DFT results

With PBEsol, we obtain for YTh3Si8 in P-4m2 a D_calc of 7.11 g cm⁻³, an energy relative to the most stable decomposition products of 24 meV atom⁻¹ and a density of states at the Fermi energy of 0.62 per eV per atom.
Calculations on ordered MgTe₀.₈S₀.₂ in I4̄m2 with r²SCAN+rVV10 yield a D_calc of 3.57 g cm⁻³, an energy relative to the most stable decomposition products of 38 meV atom⁻¹ and an atomisation energy per atom of 3.34 eV atom⁻¹.
Calculations on Pb3LaTiNb3O14 in P1 with r2SCAN yield a D_calc of 7.13 g cm⁻³, an energy relative to the most stable decomposition products of 56 meV atom⁻¹ and an atomisation energy per atom of 6.11 eV atom⁻¹.
Experiment gives ThSi2 (P6/mmm) a density of 7.78 g/cm³ (β, hexagonal, theoretical (X-ray) density). Calculations on AlB2-type ThSi₂ with r2SCAN yield a D_calc of 7.82 g cm⁻³, an energy relative to the most stable decomposition products of -28 meV atom⁻¹, an atomisation energy per atom of 5.71 eV atom⁻¹ and a density of states at the Fermi energy of 0.43 per eV per atom.
With r2SCAN, we obtain for LaBiBr₆ in P6̄ a D_calc of 5.37 g cm⁻³, an energy relative to the most stable decomposition products of 49 meV atom⁻¹ and an atomisation energy per atom of 3.30 eV atom⁻¹.
Calculations on Li2MgNb4O8 in P2/m with r2SCAN yield a D_calc of 5.73 g cm⁻³, an energy relative to the most stable decomposition products of 36 meV atom⁻¹ and an atomisation energy per atom of 6.19 eV atom⁻¹.
With r2SCAN, we obtain for YPd2Sn in Fm-3m a D_calc of 9.06 g cm⁻³, an energy relative to the most stable decomposition products of 29 meV atom⁻¹, an atomisation energy per atom of 4.77 eV atom⁻¹ and a density of states at the Fermi energy of 0.46 per eV per atom.
Calculations on GaZrNbO₆ in I4̄ with r2SCAN yield a D_calc of 5.60 g cm⁻³, an energy relative to the most stable decomposition products of 61 meV atom⁻¹ and an atomisation energy per atom of 6.45 eV atom⁻¹.
In experiments on BiCrO3 (perovskite, C2/c), the density is 8.715 g/cm³ (from unit-cell volume). Calculations on orthorhombic BiCrO₃ with r²SCAN+U yield a D_calc of 8.80 g cm⁻³ and an energy relative to the most stable decomposition products of 19 meV atom⁻¹.
Calculations on Co₉SnGe₈ in P6̄m2 with r2SCAN yield a D_calc of 8.25 g cm⁻³, an energy relative to the most stable decomposition products of 28 meV atom⁻¹, an atomisation energy per atom of 4.33 eV atom⁻¹ and a density of states at the Fermi energy of 0.31 per eV per atom.
With r2SCAN, we obtain for Rh₃In₃Ge₄ in Im3̄m a D_calc of 8.60 g cm⁻³, an energy relative to the most stable decomposition products of -22 meV atom⁻¹, an atomisation energy per atom of 4.31 eV atom⁻¹ and a density of states at the Fermi energy of 0.25 per eV per atom.
Calculations on LaBi₂Te₄I in P3m1 with optB86b-vdW yield a D_calc of 6.55 g cm⁻³ and an energy relative to the most stable decomposition products of 75 meV atom⁻¹.
Calculations on Mo₃Sb in Pm3̄n with r²SCAN+rVV10 yield a D_calc of 10.40 g cm⁻³, an atomisation energy per atom of 5.12 eV atom⁻¹ and a density of states at the Fermi energy of 0.58 per eV per atom.
Calculations on KAg₂SbS₄ in I4̄2m with r2SCAN yield a D_calc of 4.13 g cm⁻³, an energy relative to the most stable decomposition products of -1 meV atom⁻¹ and an atomisation energy per atom of 3.11 eV atom⁻¹.
With r2SCAN, we obtain for Zr₅Al₄ in P6₃/mcm a D_calc of 5.24 g cm⁻³, an energy relative to the most stable decomposition products of 64 meV atom⁻¹, an atomisation energy per atom of 5.21 eV atom⁻¹ and a density of states at the Fermi energy of 0.68 per eV per atom.
Calculations on Ba₂ZrTeO₆ in R3m with r2SCAN yield a D_calc of 6.27 g cm⁻³ and an atomisation energy per atom of 5.60 eV atom⁻¹.
Calculations on ordered Hg₀.₅Cd₀.₅Te in P4̄m2 with r²SCAN+rVV10 yield a D_calc of 6.80 g cm⁻³, an energy relative to the most stable decomposition products of 5 meV atom⁻¹ and an atomisation energy per atom of 2.10 eV atom⁻¹.
Calculations on Sc₃B₃N in P3̄m1 with PBEsol yield a D_calc of 3.83 g cm⁻³, an energy relative to the most stable decomposition products of 35 meV atom⁻¹ and a density of states at the Fermi energy of 0.40 per eV per atom.
Calculations on orthorhombic SiP2 in Pnma with r²SCAN+rVV10 yield a D_calc of 2.42 g cm⁻³ and an atomisation energy per atom of 4.12 eV atom⁻¹.
With r2SCAN, we obtain for Pt3B2S6 in P6/m a D_calc of 5.13 g cm⁻³, an energy relative to the most stable decomposition products of 150 meV atom⁻¹ and an atomisation energy per atom of 4.66 eV atom⁻¹.
Calculations on Pt2AgCd in I4/mmm with r2SCAN yield a D_calc of 15.32 g cm⁻³, an energy relative to the most stable decomposition products of 27 meV atom⁻¹, an atomisation energy per atom of 4.03 eV atom⁻¹ and a density of states at the Fermi energy of 0.33 per eV per atom.
With r²SCAN+U, we obtain for CoAuO₂ in R3̄m a D_calc of 10.88 g cm⁻³ and an energy relative to the most stable decomposition products of -36 meV atom⁻¹.
With r2SCAN, we obtain for Na₂Cu₄TiWTe₈ in I4̄m2 a D_calc of 4.88 g cm⁻³, an energy relative to the most stable decomposition products of 36 meV atom⁻¹ and an atomisation energy per atom of 3.45 eV atom⁻¹.
Calculations on ordered Cs₂Hg₁.₅Zn₁.₅GeSe₆ in C2 with r2SCAN yield a D_calc of 5.34 g cm⁻³, an energy relative to the most stable decomposition products of 10 meV atom⁻¹ and an atomisation energy per atom of 2.75 eV atom⁻¹.